When the reaction Si2H6* → 2 SiH3* on Ni-terminated δ-Ni2Si(100) (axes b < a < c) precovered with 5.7 CO per nm² (simulation cell of 1.05 nm² in the surface plane) is calculated with rev-vdW-DF2 (remark: this method missed its lab check on clean surfaces' barriers; the layer rearranges into a higher form than its reference, and a lower one may exist), the transition-state energy relative to the separately adsorbed products is 1.19 eV, the apparent activation barrier, referenced to the gas-phase reactant is -1.19 eV and the ΔETS relative to the clean surface (gas-phase reference for both) is 1.02 eV.
We ran RPBE//rev-vdW-DF2 on the reaction Mo(C6H6)2* → Mo(C6H6)* + C6H6* on Mo(110) precovered with 11.4 O per nm² (1.75 nm² cell) (remark: the layer rearranges into a higher form than its reference, and a lower one may exist; the layer has a lower arrangement that the search missed; the path may rise further; only an estimate, as no saddle converged; the top lies below the separated reactants or products) and found that its transition-state energy relative to the separately adsorbed products is -0.36 eV.